Calculated properties

## In3P2As (Imm2, no. 44)
PBE results
bulk elastic modulus: 53 GPa

## Ca2AuGaO4 (P4/mmm)
PBE+D4 results
remark: doubtful: it includes the strain energy of another functional's geometry
heat of formation: -1.72 eV per atom